harmonic transition-state theory on optB88-vdW//rev-vdW-DF2 run on CHCCHC* → CCHCC* + H* on Ru(10-15) (remark: the same calculation in rev-vdW-DF2 missed its lab check on barriers) finished: log10 of the forward rate coefficient in s⁻¹ at 200 °C = 6.0, log10 of the forward rate coefficient in s⁻¹ at 300 °C = 7.4, log10 of the forward rate coefficient in s⁻¹ at 400 °C = 8.3, log10 of the reverse rate constant in s⁻¹ at 300 °C, per site at unit coverages = 5.9
harmonic transition-state theory on RPBE//rev-vdW-DF2 run on CH3NH* → CH2NH* + H* on Mo(321) finished: log10 of the forward rate coefficient in s⁻¹ at 200 °C = 7.4, log10 of the forward rate coefficient in s⁻¹ at 300 °C = 8.3, log10 of the forward rate coefficient in s⁻¹ at 400 °C = 9.0, log10 of the reverse rate constant in s⁻¹ at 300 °C, per site at unit coverages = 7.8
harmonic transition-state theory on optB88-vdW//rev-vdW-DF2 run on reaction hfac* + HI* → Hhfac* + I* on Rh(111), Hhfac: hexafluoroacetylacetone (enol), hfac: hexafluoroacetylacetonate (remark: the same calculation in rev-vdW-DF2 missed its lab check on barriers; a lower minimum lies just before the saddle) finished: log10 of the forward rate coefficient in s⁻¹ per surface site at 200 °C, for unit coverages of the reactants = 12.7, log10 of the forward rate coefficient in s⁻¹ per surface site at 300 °C, for unit coverages of the reactants = 12.5, log10 of the forward rate coefficient in s⁻¹ per surface site at 400 °C, for unit coverages of the reactants = 12.3